Simulation summary

[rev-vdW-DF2] Pt(111) with adsorbed N(CH3)2: nearest-neighbour N_ads–Pt_surf distance = 2.12 angstrom, longest C–H bond in the adsorbed species = 1.11 angstrom, d_C–N of the adsorbed species = 1.48 angstrom